Simulation summary

[r²SCAN+rVV10] Pca2_1 ZrO2 (101) slab in vacuum (8 cation layers), P along c, 2 F⁻ adsorbed on the P+ surface and 2 F substituting for O on the P− surface per 37 Å² (remark: not checked against measurements): cation layer 1 effective coordination number (layers numbered from the +P face) = 4.8, cation layer 2 effective coordination number (layers numbered from the +P face) = 6.5, cation layer 3 effective coordination number (layers numbered from the +P face) = 6.9, cation layer 4 effective coordination number (layers numbered from the +P face) = 6.8, cation layer 5 effective coordination number (layers numbered from the +P face) = 6.7, cation layer 6 effective coordination number (layers numbered from the +P face) = 6.8
[r²SCAN+rVV10] t-Hf0.5Zr0.5O2 (001) slab in vacuum (P42/nmc, 6 cation layers), indexed on a 3.6 × 3.6 × 5.2 Å cell, Hf and Zr in alternate planes, with 1 × (3 O replaced by 2 N) on each face per 26 Å² cell (remark: not checked against measurements; the film left that phase as it relaxed, and what it became depends on the search): ECN of cation layer 1 from each surface, averaged over the two sides = 4.9, ECN of cation layer 2 from each surface, averaged over the two sides = 6.1, ECN of cation layer 3 from each surface, averaged over the two sides = 6.9
[r²SCAN+rVV10] unsupported (100) nanosheet comprising 2 cationic layers of antipolar Pbca-HfO2, indexing cell: 10.0 × 5.2 × 5.0 Å, adsorbates: none (remark: not checked against measurements): ECN of cation layer 1 from each surface, averaged over the two sides = 5.4